Simulation summary

D022-TiGa3 (space group I4/mmm), (100) surface, 7.6 Å thick film by PBEsol => electronic density of states near the Fermi level (within about 0.2 eV) 0.756 states/eV per atom
Ni3 Sb2 Sn2 (space group C2/m), (001) surface, 15.4 Å thick film by PBEsol => electronic density of states near the Fermi level (within about 0.2 eV) 0.510 states/eV per atom
HfPtSi2 (space group Pmc21), (010) surface, 13.6 Å film by PBE => electronic density of states near the Fermi level (within about 0.2 eV) 0.560 states/eV per atom
Al2 Ni1 (space group P-3m1) by LDA (VWN) => electronic density of states near the Fermi level (within about 0.2 eV) 0.416 states/eV per atom